Within LDA, Cs2RuBrCl5 (I4mm) (remark: doubtful: it includes the strain energy of another functional's geometry) is found to have a ΔE_mix vs. Fm-3m Cs2RuBr6 and Fm-3m Cs2RuCl6 of 4.463 meV atom⁻¹.